First-principles data

At the rev-vdW-DF2 level, the reaction Al(hfac)* → Al* + hfac* on Al/Cu-terminated η2-CuAl(001) (axes b < c < a) (hfac: hexafluoroacetylacetonate) (remark: this method puts whole depositions too far uphill) shows a reaction energy (each species adsorbed separately) of 0.40 eV.
At the HSE06-D3(BJ)//r2SCAN+rVV10 level, the etch step (*Si)Si(OH)3 + H2O2(g) → *Si(OH) + Si(OH)4(g) (H2O2 breaking the last Si-Si back bond; once the site has reacted with 2 H2O) on Si(110) with a monolayer of H (one on each outermost Si atom) (supercell cross-section 1.25 nm²) (remark: not checked against measurements; may include the relief of strain in an etched pit) shows a reaction energy (from the separated reactants to the separated products) of -6.32 eV, a reaction energy (from the separated reactants to the adsorbed products, before desorption) of -7.02 eV and a desorption energy of the gaseous product of 0.69 eV.
At the r2SCAN+rVV10//rev-vdW-DF2 level, the dissociation of adsorbed IrF<sub>5</sub> into adsorbed IrF<sub>4</sub> and F on Ir(100) (remark: this method puts whole depositions too far uphill) shows a reaction energy (each species adsorbed separately) of -0.47 eV.
At the optB88-vdW//rev-vdW-DF2 level, the elementary step CH<sub>3</sub>OH* → CH<sub>3</sub>* + OH* over Ru(0001) at a PhEt precoverage of 1.3 per nm² (1.59 nm² cell, PhEt: ethylbenzene) (remark: not checked against measurements) shows a reaction energy (each species adsorbed separately) of -0.75 eV.
At the r2SCAN+rVV10 level, the etch step (*NH)2(*O)Si(OH) + HF(g) + NH3(g) → (*NH)2(*O)SiF + H2O(g) + NH3(g) (HF replacing OH, with NH3 as the proton's relay) on NH<sub>2</sub>/OH/NH-terminated a-Si<sub>2</sub>N<sub>2</sub>O (1.7, 3.4 and 3.4 groups/nm², respectively) (at the silicon atom that originally has 1.62 and 1.66 Å Si-O bonds and 1.70 and 1.73 Å Si-N bonds, losing the 1.62 Å bond, 1.18 nm² per cell) (remark: not checked against measurements; its edge-sharing tetrahedra may be unusually reactive; one patch of a glass that a learned potential made; one site of one small amorphous model; the surface is metastable, as it has a lower form) shows a reaction energy (from the separated reactants to the separated products) of -0.28 eV, a reaction energy (from the separated reactants to the adsorbed products, before desorption) of -1.15 eV and a desorption energy of both gaseous products of 0.87 eV.
According to r2SCAN+rVV10//rev-vdW-DF2, the reaction SiH2Br2* → SiH2Br* + Br* on Si-terminated Mo5Si3(110) (remark: not checked against measurements) has a reaction energy (each species adsorbed separately) of -1.08 eV.
According to r2SCAN+rVV10, the reaction In-O + NH3 → In-NH2 + H-O of one molecule with one In-O bond in amorphous In2O3 (at one 2.15 Å bond picked as typical, with the attacked In bonded to 5 O, and the leaving O to 4 In at angles of 99°, 102° and 107° to the bond) (remark: this method missed its lab check on reaction energies; a learned potential made the glass; other bonds change too; the search is unsure in glasses with a metal; the attacked bond doesn't fully break) has a reaction energy (from the free gas and the empty glass, negative if favourable) of 1.56 eV.
At the optB88-vdW//rev-vdW-DF2 level, C<sub>2</sub>H<sub>4</sub>* → 2 CH<sub>2</sub>* on Hf/N-terminated HfN(100) (remark: not checked against measurements) shows a reaction energy (each species adsorbed separately) of 0.70 eV.